Simulation summary

ordered Mg0.25Hg0.25Zn0.5S in I-42m, #121, P replacing S, 1 in every 16 substituted by HSE06 → calculated largest gap near E_F 2.049 eV, calculated HOMO-LUMO energy gap ΔE_HL 0.000 eV
ordered TiPdAuIn0.5Al0.5 in P-4m2, #115, neutral In-on-Pd antisite, 32-atom host supercell by r²SCAN → N(E) within ~0.4 eV of E_F 0.520 states/eV per atom
BaAuFeF6 in C2 by B3LYP → magnetic moment 0.56 μB per atom
WMoGe2 in P-6m2, (11-20) surface, 11.1 Å film by optB88-vdW → N(E) within ~0.2 eV of E_F 0.438 states/eV per atom
AlSc3O in Pm-3m, #221, Zn replacing Al, 1 in every 8 substituted by r²SCAN → unit cell dimension a 4.368 Å, mean dopant–neighbour distance over the 12 closest atoms 3.087 Å, relative variation of the volume per atom -0.232 %
Ni3Ti-type Pd3Ti by r2SCAN+SOC → N(E) within ~0.4 eV of E_F 0.454 states/eV per atom
Ba2Sr2O3 in Cmm2 by HSE06 (remark: doubtful: it includes the strain energy of another functional's geometry) → alloy formation enthalpy from the P-43m parent compounds Ba4O3 and Sr4O3 11.28 meV atom⁻¹
ordered Cd0.8Zn0.2S in I-4, #82 by B1WC → calculated bandgap energy 2.12 eV